With scalar-relativistic Hartree-Fock, we obtain for a neutral Pd atom interacting with a neutral Te atom in vacuum (lowest state found, impact parameter b = 0, vs. E_cm) (remark: not checked against measurements) a closest-approach distance at 1 eV of 2.056 angstrom, a closest-approach distance at 3 eV of 1.943 angstrom, a closest-approach distance at 10 eV of 1.729 angstrom, a closest-approach distance at 30 eV of 1.500 angstrom, a closest-approach distance at 100 eV of 1.231 angstrom and a closest-approach distance at 300 eV of 0.980 angstrom. Calculations on gaseous GaI2 (name: gallium diiodide) with ωB97X-D3(BJ) yield a Hirshfeld charge q(Ga) of 0.28 e, a Hirshfeld charge q(I) per atom of -0.14 e, a Hirshfeld spin population on the Ga atom of 0.58 and a Hirshfeld spin population on each I atom of 0.21. With r2SCAN on HSE06 geometries, we obtain for interstitial Fe in alpha-quartz SiO2 [P3221] (charge +2, spin 2, about C1 symmetry, nucleus: O with 2 Si at 1.65 to 1.68 Å and 1 Fe at 2.21 Å, 2.21 Å from the atom with the most spin) a ¹⁷O quadrupole coupling constant of 4.70 MHz and a spin density integrated over the atom's Voronoi cell of 0.040 electrons. With r2SCAN+rVV10, we obtain for wurtzite GaN(0001) sandwiched between short-circuited W-terminated WN(0001) electrodes (8 cation planes thick, NiAs-type WN strained to fit the film, single domain) (remark: this method missed its lab check; an interface reacted; carriers spilled into the film in r2SCAN+rVV10, so barriers and fields reflect a pinned band edge, not the interface; includes any change in the interface's bonding) a Φ_n(P away from electrode) − Φ_n(P toward electrode) of -0.65 eV, a thick-film-scaled change in the interfacial barrier E_C − E_F on ferroelectric switching (P away from minus toward the electrode) of -0.64 eV and an effective electrode screening length (λ_eff) of -0.021 angstrom. Calculations on the reaction Ta(N(CH3)2)3(NH)* + H* → Ta(N(CH3)2)2(NH)* + HN(CH3)2* on N-terminated ε-TaN(10-11) with harmonic transition-state theory on r2SCAN+rVV10//rev-vdW-DF2 (remark: the same calculation in rev-vdW-DF2 missed its lab check on barriers; the saddle is only one stage's, and another may be higher; a much lower path may exist; DFT didn't follow the whole path) yield a log10 of the forward rate constant in site⁻¹ s⁻¹ at 200 °C and unit coverages of -9.1, a log10 of the forward rate constant in site⁻¹ s⁻¹ at 300 °C and unit coverages of -5.2, a log10 of the forward rate constant in site⁻¹ s⁻¹ at 400 °C and unit coverages of -2.5 and a log10 of the reverse rate constant in s⁻¹ at 300 °C, per site at unit coverages of -6.0. With ωB97X-D3(BJ), we obtain for gaseous Co(O2CH)⁺ (quartet, cation of: (formato)cobalt) a ZPE of 0.650 eV, a lowest harmonic frequency of 355 1/cm and a largest harmonic wavenumber of 3175 1/cm. With rev-vdW-DF2, we obtain for W(110) with adsorbed SiF4 (remark: this method missed its lab check) a chemisorption or physisorption energy (negative if bound) of -0.22 eV and an E_form (ref. HF(g), SiH4(g), H2(g)) of -5.37 eV. With ωB97X-D3(BJ), we obtain for gaseous CrO2(OH) (name: hydroxodioxochromium) a ZPE of 0.536 eV, a lowest harmonic frequency of 44 1/cm and a largest harmonic wavenumber of 3884 1/cm. With DD-RSH-CAM, we obtain for Si on N's site in wurtzite GaN [P63mc] (remark: this method missed its lab check on levels) a zero-phonon line for hole capture in charge state -1 of 2.14 eV, an E_rel (h⁺ capture at q = -1) of 0.51 eV, an average phonon energy for hole capture in charge state -1 of 64 meV, a lower limit on the Huang–Rhys factor for hole capture by a center of charge -1 of 7.9, a classical hole capture barrier (q = -1) of 1.31 eV and a peak emission energy E_em for hole capture at charge -1 (if radiative) of 1.63 eV. With harmonic transition-state theory on rev-vdW-DF2, we obtain for the reaction CH3CH(CH3)OH* → CH3CH(CH2)OH* + H* on Rh(111) precovered with 3.0 PF3 per nm² (1.01 nm² cell) (remark: this method missed its lab check on clean surfaces' barriers; may be too fast, as any rise to the separated fragments isn't counted) a log10(k_f/s⁻¹) at 200 °C of 5.2, a log10(k_f/s⁻¹) at 300 °C of 6.3 and a log10(k_f/s⁻¹) at 400 °C of 7.2. Calculations on SiGe (F-43m) with In on 0.926% of the Si sites (2.2×10²⁰ cm⁻³) (ordered alloy, periodic array of neutral dopants, at the undoped r2SCAN lattice, no spin-orbit coupling) with TASK on r2SCAN geometries (remark: not checked against measurements) yield an ε_v − ε_F for the undoped host with a jellium background at matched hole concentration of 0.153 eV. Calculations on Si(CH3)3–OSiH3 + NH2O⁻(aq) (Si–O cleavage, low-k SiCOH cluster model) (microsolvated by 3 extra waters, 1 mol/L etchant, associative route) with ωB97M-V/SMD//B3LYP-D4 (remark: this method missed its lab check; the change with temperature is unreliable) yield a free energy of activation ΔG_act (80 °C, max. rise from reactants or any prior minimum) of 64.1 kJ mol⁻¹ and a per-bond log10 TST rate (rate in s⁻¹) for 1 M etchant at T = 80 °C of 3.4.